| crystal | space group | system | method | result | experiment |
|---|---|---|---|---|---|
| Rh2CuIn3 | Cmmm | - | PET-OMat-S (machine-learned potential) | mean atomic volume 17.1 Å3/atom | - |
| tin disulfide | Pnnm, #58 | fixed PbS₂ cell | vdW-DF2 | calculated E_gap 0.55 eV | SnS2 (P-3m1): band gap 2.22 eV (single crystal, n-type, grown by chlorine vapor transport) |